triclinic C1 O8 Ti3 (space group P1) / HSE06 (remark: without LO-TO splitting) / maximum zone-center phonon frequency (no LO-TO splitting): 1150 1/cm
L21 TiPd₂In / r2SCAN (remark: without LO-TO splitting) / maximum zone-center phonon frequency (no LO-TO splitting): 186 1/cm
cubic Ba3 Ge1 O5 (space group P4̄3m) / r2SCAN (remark: without LO-TO splitting) / maximum zone-center phonon frequency (no LO-TO splitting): 746 1/cm
orthorhombic B1 Ga3 P4 (space group Amm2) / GFN1-xTB (tight binding) (remark: without LO-TO splitting) / maximum zone-center phonon frequency (no LO-TO splitting): 493 1/cm